With DFT (r2SCAN), we obtain for MgCd2SSe2 (P3m1, trigonal) a hole conductivity effective mass (directional harmonic mean) of 0.577 m_0. Calculations on Sn2PtSe6 (P-31m, trigonal) with r2SCAN+rVV10+SOC yield a hole conductivity effective mass (directional harmonic mean) of 0.356 m_0. Calculations on LiLa2TaO6 (R-3, rhombohedral) with BLYP yield a hole conductivity effective mass (directional harmonic mean) of 1.430 m_0. Calculations on MgCd3Zn2S6 (P31m, trigonal) with r2SCAN+D4 yield a hole conductivity effective mass (directional harmonic mean) of 0.530 m_0.